First-principles data

With DFT (r2SCAN), we obtain for a Zn atom (bonded to 5 O; 3.95 Å from the defect) at an O vacancy (charge 0; the missing O was bonded to 3 Zn; nearest metals Zn at 1.5 Å, Zn at 1.7 Å, Zn at 1.7 Å, Zn at 2.9 Å and Zn at 3.2 Å) in a-InZnO (In:Zn = 1:2) (remark: such values missed their lab check; a learned potential made the glass; the sign means little, as η is near 1) a quadrupole coupling C_Q of ⁶⁷Zn of 12.1 MHz and a field-gradient asymmetry η of 0.94. With DFT (r2SCAN), we obtain for a Zn atom (bonded to 4 O; 2.97 Å from the defect) at interstitial H (charge +1; as a hydroxyl; nearest metals Zn at 2.4 Å, Zn at 2.5 Å, Zn at 2.5 Å, Zn at 2.6 Å and Zn at 2.6 Å) in a-InZnO (In:Zn = 1:5) (remark: such values missed their lab check; a learned potential made the glass; includes a lasting rearrangement of the glass) a quadrupole coupling C_Q of ⁶⁷Zn of -13.3 MHz and a field-gradient asymmetry η of 0.59. Calculations on a Zn atom (bonded to 4 O at 1.91 to 2.22 Å) in amorphous Ga-Zn oxide (Ga:Zn = 1:1) (defect-free, quenched sample 6) with DFT (r2SCAN) (remark: such values missed their lab check; a learned potential made the glass) yield a quadrupole coupling C_Q of ⁶⁷Zn of 30.2 MHz and a field-gradient asymmetry η of 0.68. With DFT (r2SCAN), we obtain for a Zn atom (bonded to 4 O; 3.15 Å from the defect) at an O vacancy holding one H (charge +1; as H on metal; the missing O was bonded to 5 Zn; nearest metals Zn at 2.1 Å, Zn at 2.1 Å, Zn at 2.4 Å, Zn at 2.4 Å and Zn at 2.8 Å) in a-GaZnO (Ga:Zn = 1:5) (remark: such values missed their lab check; a learned potential made the glass) a quadrupole coupling C_Q of ⁶⁷Zn of 18.1 MHz and a field-gradient asymmetry η of 0.06.